Simulation summary

- Th(C₂O₄)₂·4H₂O (C2/c, no. 15): r2SCAN+rVV10 Th 6d PDOS per atom integrated over occupied states 1.4, VBM-referenced center of mass of the occupied Th 6d partial DOS -4.36 eV, Th 5f PDOS per atom integrated over occupied states 0.5, VBM-referenced center of mass of the occupied Th 5f partial DOS -2.73 eV, H 1s PDOS per atom integrated over occupied states 0.4, VBM-referenced center of mass of the occupied H 1s partial DOS -6.61 eV
- Ta2CSe2 (R-3m): r2SCAN+rVV10 Ta 5d PDOS per atom integrated over occupied states 3.8, C 2p PDOS per atom integrated over occupied states 3.4, occupied C 2p band centre relative to EF -5.08 eV, Se 4p PDOS per atom integrated over occupied states 4.3, occupied Se 4p band centre relative to EF -3.52 eV
- Ca-Au-Sn compound Ca₄Au₅Sn₃ (Cm, no. 8): r2SCAN Au 5d PDOS per atom integrated over occupied states 9.8, occupied Au 5d band centre relative to EF -4.72 eV, Sn 5s PDOS per atom integrated over occupied states 1.6, occupied Sn 5s band centre relative to EF -7.61 eV, Sn 5p PDOS per atom integrated over occupied states 3.5, occupied Sn 5p band centre relative to EF -2.74 eV
- Rh₄Sn₃Si (rhodium tin silicide) (Pm, no. 6): r2SCAN Si 3p PDOS per atom integrated over occupied states 2.5, occupied Si 3p band centre relative to EF -3.67 eV
- La-V-Al compound LaV₂Al₂₀ (Fd3̄m, no. 227): r2SCAN La 5d PDOS per atom integrated over occupied states 2.7, occupied La 5d band centre relative to EF -3.18 eV, La 4f PDOS per atom integrated over occupied states 0.3, occupied La 4f band centre relative to EF -0.99 eV, V 3d PDOS per atom integrated over occupied states 4.3, occupied V 3d band centre relative to EF -2.13 eV
- Ba₂Cu₂Te₂S (C2/m, no. 12): r2SCAN+rVV10 Te 5p PDOS per atom integrated over occupied states 5.2, VBM-referenced center of mass of the occupied Te 5p partial DOS -2.76 eV, S 3p PDOS per atom integrated over occupied states 5.3, VBM-referenced center of mass of the occupied S 3p partial DOS -3.15 eV
- Y4SnSe2S (Imma): r2SCAN+rVV10 Y 4d PDOS per atom integrated over occupied states 2.1, Sn 5s PDOS per atom integrated over occupied states 1.3, occupied Sn 5s band centre relative to EF -7.73 eV, Sn 5p PDOS per atom integrated over occupied states 3.2, occupied Sn 5p band centre relative to EF -1.99 eV, Se 4p PDOS per atom integrated over occupied states 4.6
- Hf-Zr-Bi compound HfZr₂Bi₃ (Cmcm, no. 63): r2SCAN+rVV10 Bi 6p PDOS per atom integrated over occupied states 3.5, occupied Bi 6p band centre relative to EF -2.91 eV
- PtInGe (platinum indium germanide) (C2/m, no. 12): r2SCAN Ge 4s PDOS per atom integrated over occupied states 1.5, occupied Ge 4s band centre relative to EF -8.73 eV, Ge 4p PDOS per atom integrated over occupied states 2.6, occupied Ge 4p band centre relative to EF -4.01 eV
- TaNbCSe₂ (P3m1, no. 156): r2SCAN+rVV10 Ta 5d PDOS per atom integrated over occupied states 3.8, Nb 4d PDOS per atom integrated over occupied states 4.0, C 2p PDOS per atom integrated over occupied states 3.3, occupied C 2p band centre relative to EF -4.78 eV, Se 4p PDOS per atom integrated over occupied states 4.3, occupied Se 4p band centre relative to EF -3.37 eV
- LuRuB4 (Pbam): r2SCAN Lu 5d PDOS per atom integrated over occupied states 2.1, occupied Lu 5d band centre relative to EF -4.65 eV, Lu 4f PDOS per atom integrated over occupied states 14, occupied Lu 4f band centre relative to EF -4.67 eV, Ru 4d PDOS per atom integrated over occupied states 7.0, occupied Ru 4d band centre relative to EF -3.50 eV
- Ca-Mg-Ag-Zn compound Ca₂MgAg₃Zn₄ (P4̄m2, no. 115): r2SCAN Ag 4d PDOS per atom integrated over occupied states 9.9, occupied Ag 4d band centre relative to EF -5.28 eV, Zn 3d PDOS per atom integrated over occupied states 10, occupied Zn 3d band centre relative to EF -7.53 eV
- LiTiCoGe (lithium titanium cobalt germanide) (F4̄3m, no. 216): r2SCAN Ti 3d PDOS per atom integrated over occupied states 3.0, VBM-referenced center of mass of the occupied Ti 3d partial DOS -1.50 eV, Co 3d PDOS per atom integrated over occupied states 8.0, VBM-referenced center of mass of the occupied Co 3d partial DOS -1.42 eV, Ge 4s PDOS per atom integrated over occupied states 1.4, VBM-referenced center of mass of the occupied Ge 4s partial DOS -9.19 eV
- Ba-Ir-Au-Zn compound Ba₂IrAuZn₆ (Fm3̄m, no. 225): r2SCAN Zn 3d PDOS per atom integrated over occupied states 10, occupied Zn 3d band centre relative to EF -7.46 eV
- Rb₂MnSeS₂ (C2/m, no. 12): r2SCAN+rVV10 S 3p PDOS per atom integrated over occupied states 4.8, VBM-referenced center of mass of the occupied S 3p partial DOS -2.52 eV
- Li₄HgAs₂ (lithium mercury arsenide) (R3̄m, no. 166): r2SCAN Hg 5d PDOS per atom integrated over occupied states 9.9, VBM-referenced center of mass of the occupied Hg 5d partial DOS -7.43 eV, As 4s PDOS per atom integrated over occupied states 1.7, VBM-referenced center of mass of the occupied As 4s partial DOS -10.25 eV, As 4p PDOS per atom integrated over occupied states 4.7, VBM-referenced center of mass of the occupied As 4p partial DOS -1.81 eV
- ScNi₃As₂ (scandium nickel arsenide) (C2/m, no. 12): r2SCAN Sc 3d PDOS per atom integrated over occupied states 2.0, occupied Sc 3d band centre relative to EF -2.65 eV, Ni 3d PDOS per atom integrated over occupied states 8.9, occupied Ni 3d band centre relative to EF -2.24 eV, As 4s PDOS per atom integrated over occupied states 1.6, occupied As 4s band centre relative to EF -12.64 eV
- La₂ZrPt₄Ge₃ (lanthanum zirconium platinum germanide) (P4̄m2, no. 115): r2SCAN Pt 5d PDOS per atom integrated over occupied states 8.9, occupied Pt 5d band centre relative to EF -3.89 eV, Ge 4s PDOS per atom integrated over occupied states 1.4, occupied Ge 4s band centre relative to EF -9.28 eV, Ge 4p PDOS per atom integrated over occupied states 2.9, occupied Ge 4p band centre relative to EF -3.64 eV
- Cs₃SnTe₃ (cesium tin telluride) (C2/c, no. 15): r2SCAN+rVV10 Cs 5p PDOS per atom integrated over occupied states 6.0, VBM-referenced center of mass of the occupied Cs 5p partial DOS -8.45 eV, Sn 5s PDOS per atom integrated over occupied states 1.4, VBM-referenced center of mass of the occupied Sn 5s partial DOS -7.31 eV, Sn 5p PDOS per atom integrated over occupied states 2.4, Te 5s PDOS per atom integrated over occupied states 1.8
- Pd-Ag-Bi compound Pd₈Ag₂Bi (C2/m, no. 12): r2SCAN Pd 4d PDOS per atom integrated over occupied states 9.4, occupied Pd 4d band centre relative to EF -2.33 eV, Ag 4d PDOS per atom integrated over occupied states 9.8, occupied Ag 4d band centre relative to EF -4.25 eV, Bi 6s PDOS per atom integrated over occupied states 1.7, occupied Bi 6s band centre relative to EF -11.62 eV
- Rb₂VCl₅F (I4mm, no. 107): r2SCAN+U+rVV10 F 2p PDOS per atom integrated over occupied states 5.5, VBM-referenced center of mass of the occupied F 2p partial DOS -4.45 eV
- Ni₅GaP (nickel gallium phosphide) (P4/mmm, no. 123): r2SCAN Ni 3d PDOS per atom integrated over occupied states 8.9, occupied Ni 3d band centre relative to EF -2.12 eV, Ga 4s PDOS per atom integrated over occupied states 1.3, occupied Ga 4s band centre relative to EF -7.75 eV, Ga 4p PDOS per atom integrated over occupied states 2.6, occupied Ga 4p band centre relative to EF -4.22 eV
- MnVF4 (Cmmm): r2SCAN+U Mn 3d PDOS per atom integrated over occupied states 5.1, VBM-referenced center of mass of the occupied Mn 3d partial DOS -3.82 eV, V 3d PDOS per atom integrated over occupied states 3.4, VBM-referenced center of mass of the occupied V 3d partial DOS -0.85 eV, F 2p PDOS per atom integrated over occupied states 5.7, VBM-referenced center of mass of the occupied F 2p partial DOS -6.63 eV
- Y₂Ga₃Al₃(BO₃)₈ (P1, no. 1): r2SCAN Y 4d PDOS per atom integrated over occupied states 1.0, VBM-referenced center of mass of the occupied Y 4d partial DOS -3.12 eV, Ga 4s PDOS per atom integrated over occupied states 0.5, VBM-referenced center of mass of the occupied Ga 4s partial DOS -6.63 eV, Ga 4p PDOS per atom integrated over occupied states 0.8, VBM-referenced center of mass of the occupied Ga 4p partial DOS -4.49 eV